Computed values

At the HISS level, interstitial oxygen near the interface between amorphous ZrO<sub>2</sub> and the underlying amorphous Al<sub>2</sub>O<sub>3</sub> (1.5 Å deep in a-Al<sub>2</sub>O<sub>3</sub> from interface 1, coordination 1 Al + 3 Zr (q = +2), 3 Al + 1 Zr (q = -2)) (remark: one site in one model; includes a wider rearrangement of the stack; not converged with the cell's size; the same calculation in HSE06 missed its lab check) shows a 0/-2 CTL referenced to the VBM of amorphous ZrO<sub>2</sub> of 2.09 eV.